First-principles data

Calculations on one Ru adatom on the Cu(110) surface biaxially compressed by 3% with r2SCAN+rVV10 (remark: this method missed its lab check on metal adatoms; one such structure, met by chance) yield an adsorption energy from the free atom, once it has entered or rearranged the surface of -4.601 eV.